Calculated properties

| crystal | space group | case | method | remark | WF [eV] |
|---|---|---|---|---|---|
| CrB-type SrGe(001) surface | Cmcm, No. 63 | slab thickness = 18.6 Å | r2SCAN | - | 2.73 |
| SrLaAu3 | Cmcm | (110) surface, 7.9 Å film | HSE06 | doubtful | 2.79 |